## CaFe2Al3 (P4/mmm), +1.12% shear strain between [110] and [001]
HSE06 results
softest optical mode frequency at q = 0 (negative if unstable): 107.1 cm^-1

## BaLuF5 (#123)
PET-MAD-S 1.6 (machine-learned potential) results
softest optical mode frequency at q = 0 (negative if unstable): 82.66 cm^-1

## Ca2Sc6O (#225)
HSEsol results
softest optical mode frequency at q = 0 (negative if unstable): 75.37 cm^-1

## antiperovskite Mg3NBi
GAM results
softest optical mode frequency at q = 0 (negative if unstable): 121.7 cm^-1

## Zn8S6SeTe (#160)
PET-OMat-S (machine-learned potential) results
softest optical mode frequency at q = 0 (negative if unstable): 26.95 cm^-1
average κL at 300 K: 7.994 W/m·K
lattice thermal conductivity perpendicular to the c axis at 300 K: 9.146 W/m·K
c-axis lattice thermal conductivity at 300 K: 5.690 W/m·K
κl,avg (300 K, no isotope scattering): 8.289 W/m·K

## KAgO2 (#15)
PBEsol results
softest optical mode frequency at q = 0 (negative if unstable): 95.05 cm^-1
average ε∞: 3.842
long-wavelength refractive index n∞ averaged over polarisation directions: 1.960

## BaSrCu3O5 (#38), -3% biaxial strain in the (001) plane
PBEsol results
softest optical mode frequency at q = 0 (negative if unstable): 59.08 cm^-1

## Y3Rh2Ag (#123), +1.5% biaxial strain in the (001) plane
HSE06 results
softest optical mode frequency at q = 0 (negative if unstable): 53.10 cm^-1

## VPbO2 (#166), +3% uniaxial strain along [1-100]
CHGNet 0.3.0 (machine-learned potential) results
softest optical mode frequency at q = 0 (negative if unstable): -42.05 cm^-1

## B2 RhAl (#221), -2% biaxial strain in the (110) plane
HSE03 results
softest optical mode frequency at q = 0 (negative if unstable): 273.6 cm^-1

## CdYSn2 (#123)
r²SCAN results
softest optical mode frequency at q = 0 (negative if unstable): 76.17 cm^-1

## Rb2PdF3Cl (#38)
r²SCAN results
softest optical mode frequency at q = 0 (negative if unstable): 69.09 cm^-1

## Ba2Ca2InGa3Al4 (I4mm)
PBEsol results
softest optical mode frequency at q = 0 (negative if unstable): 64.36 cm^-1

## SrMgCu2Zn2 (P-3m1)
HSE06 results
softest optical mode frequency at q = 0 (negative if unstable): 80.98 cm^-1

## HfNi4Ga (#65)
SevenNet-0 (machine-learned potential) results
softest optical mode frequency at q = 0 (negative if unstable): -59.73 cm^-1

## CdAt2 (#166), at 0.5 GPa
HSE06+D3 results
softest optical mode frequency at q = 0 (negative if unstable): 37.72 cm^-1

## ZrTiNi (#129)
r²SCAN results
softest optical mode frequency at q = 0 (negative if unstable): 66.09 cm^-1

## InAl3AsSb3 (#8), at 2 GPa
PET-OMat-S (machine-learned potential) results
softest optical mode frequency at q = 0 (negative if unstable): 30.44 cm^-1

## Sc3Pd2Zn (P4/mmm)
r²SCAN results
softest optical mode frequency at q = 0 (negative if unstable): 85.75 cm^-1

## Cd3Zn2Te5 (R3m), -1.5% uniaxial strain along [11-20]
PBEsol results
softest optical mode frequency at q = 0 (negative if unstable): 21.82 cm^-1

## LaPt2Zn2 (P4/mmm)
HSE06 results
softest optical mode frequency at q = 0 (negative if unstable): 77.66 cm^-1

## C40 VSi2, +2% biaxial strain in the (11-20) plane
HISS results
softest optical mode frequency at q = 0 (negative if unstable): 171.0 cm^-1

## Na2HfBrI5 (#107)
PET-MAD-S 1.6 (machine-learned potential) results
softest optical mode frequency at q = 0 (negative if unstable): -29.00 cm^-1

## SrNiPtZn2 (Cmcm)
MACE-MPA-0 (machine-learned potential) results
softest optical mode frequency at q = 0 (negative if unstable): 43.35 cm^-1